Calculated properties

Compound & Symmetry & System & measured & Method & Result \\
\hline
Ga$_2$Co & P4/mmm, #123 & - & - & r2SCAN meta-GGA & ρ 7.514 g/cm^3; avg. NN distance r$_{NN}$ 2.429 Å; cell parameter a 4.087 Å; unit-cell parameter c 2.624 Å; ⟨d⟩ from the Ga site to its 15 NNs 3.070 Å \\
AlGa$_3$PAs$_3$ & Pmm2, #25 & - & - & r2SCAN meta-GGA & ρ 4.609 g/cm^3; avg. NN distance r$_{NN}$ 2.425 Å; cell parameter a 3.973 Å; unit cell dimension b 3.973 Å; unit-cell parameter c 11.23 Å; ⟨d⟩ from the As site to its 4 NNs 2.446 Å \\
L12 Pd$_3$Pt & - & -2% (001) biaxial strain & - & r2SCAN meta-GGA & ρ 14.42 g/cm^3; avg. NN distance r$_{NN}$ 2.711 Å; shortest center-to-vertex distance in the Pd coordination polyhedron 2.711 Å; longest Pd bond length in the first coordination shell 2.781 Å; perpendicular strain ε$_⊥$ along the (001) normal 2.972 % \\
TlHHfF$_6$ & P1, #1 & - & - & DFT (PBEsol) & ρ 5.048 g/cm^3; avg. NN distance r$_{NN}$ 1.757 Å; unit-cell parameter c 6.289 Å; ⟨d⟩ from the Hf site to its 6 NNs 2.018 Å \\
Lu3InO4F4 & P1 & - & - & r2SCAN meta-GGA & ρ 8.199 g/cm^3; avg. NN distance r$_{NN}$ 2.183 Å; cell parameter a 5.391 Å; unit cell dimension b 5.408 Å; unit-cell parameter c 5.490 Å; mean In–neighbor distance (7 nearest neighbors) 2.231 Å \\
Zn$_2$Ca$_2$Eu & Cmmm, #65 & - & - & DFT (PBEsol) & ρ 4.227 g/cm^3; avg. NN distance r$_{NN}$ 2.912 Å; cell parameter a 4.437 Å; unit cell dimension b 15.48 Å; unit-cell parameter c 4.150 Å; ⟨d⟩ from the Eu site to its 2 NNs 3.176 Å \\
Ni$_6$Co$_2$FeMn & Pm, #6 & - & - & r2SCAN meta-GGA & ρ 8.775 g/cm^3; avg. NN distance r$_{NN}$ 2.475 Å; cell parameter a 4.329 Å; unit cell dimension b 2.497 Å; unit-cell parameter c 10.27 Å; angle β between the conventional lattice vectors a and c 98.00 deg \\
Ge$_3$InGaTe$_6$ & R3m, #160 & - & - & r2SCAN+rVV10 & ρ 6.311 g/cm^3; avg. NN distance r$_{NN}$ 2.823 Å; cell parameter a 4.129 Å; unit-cell parameter c 62.46 Å; ⟨d⟩ from the In site to its 6 NNs 2.972 Å \\
MoRu3Cu2 & P4/mmm & - & - & r2SCAN meta-GGA & ρ 10.92 g/cm^3; avg. NN distance r$_{NN}$ 2.615 Å; cell parameter a 2.724 Å; unit-cell parameter c 10.78 Å; ⟨d⟩ from the Ru site to its 12 NNs 2.665 Å \\
titanium monoselenide & P4/mmm, #123 & - & - & r2SCAN meta-GGA & ρ 6.418 g/cm^3; avg. NN distance r$_{NN}$ 2.773 Å; cell parameter a 3.201 Å; unit-cell parameter c 3.203 Å; ⟨d⟩ from the Se site to its 2 NNs 2.773 Å \\
silicon diselenide & I$\bar{4}$2d, #122 & - & SiSe2 (phase not stated): density 3.665 g/cm³ & r2SCAN meta-GGA & ρ 3.897 g/cm^3; avg. NN distance r$_{NN}$ 2.289 Å; cell parameter a 5.887 Å; unit-cell parameter c 9.147 Å; mean Se–neighbor distance (2 nearest neighbors) 2.289 Å \\
NbAg$_3$S$_4$ & P$\bar{4}$3m, #215 & - & - & r2SCAN meta-GGA & ρ 4.077 g/cm^3; avg. NN distance r$_{NN}$ 2.414 Å; cell parameter a 6.054 Å; ⟨d⟩ from the Ag site to its 4 NNs 2.541 Å \\